Simulation summary

Within HISS, ordered Ba0.5Ca0.5 (P4/nmm, #129) is found to have a density of electronic states g(E) within roughly 0.2 eV on either side of the Fermi level of 0.740 states/eV per atom and a mean magnitude of the group velocity on the Fermi surface of 2.857 10⁵ m/s. Within DFT-HSE06, the (10-10) surface plane of As2IrSc6 (P-62m, #189) (12.6 Å thick film) is found to have a density of electronic states g(E) within roughly 0.2 eV on either side of the Fermi level of 0.671 states/eV per atom.